Computed values

Fe₄ZnGa (110) (space group C2/m) (film 3.5 angstroms in thickness) was studied in DFT-r2SCAN, where its density of states within about 0.2 eV of the Fermi energy equals 0.839 states/eV per atom and its spin polarization ratio near the Fermi energy equals -47.35 %.